Calculated properties

trigonal Al4TeSe2S (P3m1) | HSE06@PBE | calculated largest eigenvalue gap in the neighborhood of the Fermi level: 1.204 eV | calculated electronic gap between occupied and empty levels: 1.204 eV
monoclinic Tl3AsSe2S (Cm) | HSE03 | calculated largest eigenvalue gap in the neighborhood of the Fermi level: 1.110 eV | calculated electronic gap between occupied and empty levels: 1.110 eV
Y2GeSiO7 (Cm) | r2SCAN+D3(BJ) | calculated largest eigenvalue gap in the neighborhood of the Fermi level: 5.167 eV | calculated electronic gap between occupied and empty levels: 5.167 eV
monoclinic Cd2YBiO4Br2 (Pm), Br-site S (2-fold site), 25% S doping | r2SCAN+rVV10 | calculated largest eigenvalue gap in the neighborhood of the Fermi level: 2.618 eV | calculated electronic gap between occupied and empty levels: 0.426 eV
rhombohedral K4ZnAsP (R3m), Zn-site Li, 1/4 substitution | HSE | calculated largest eigenvalue gap in the neighborhood of the Fermi level: 0.966 eV | calculated electronic gap between occupied and empty levels: 0.479 eV | max. atomic spin moment ms: 0.219 Bohr magnetons
trigonal Al3PAsSb (P3m1), neutral As-on-P antisite defect, 24-atom host supercell | GGA-PBE | calculated largest eigenvalue gap in the neighborhood of the Fermi level: 0.468 eV | calculated electronic gap between occupied and empty levels: 0.468 eV
orthorhombic WMoS3Te (Imm2), neutral S-on-Te antisite defect, 24-atom host supercell | LDA | calculated largest eigenvalue gap in the neighborhood of the Fermi level: 0.516 eV | calculated electronic gap between occupied and empty levels: 0.516 eV
trigonal ordered Ge0.625Si0.375 (P3m1) | HSE | calculated largest eigenvalue gap in the neighborhood of the Fermi level: 0.982 eV | calculated electronic gap between occupied and empty levels: 0.982 eV